At the r2SCAN meta-GGA level, Mo4Te5S3 in Cm (+1.5% shear strain between [001] and [010]) shows a theoretical smallest direct gap of 1.083 eV.
At the GW (G₀W₀@r²SCAN) level, SrGe2I6 in #12 (ε_biax = +2% in the (001) plane, all other strains zero) shows a theoretical smallest direct gap of 3.562 eV.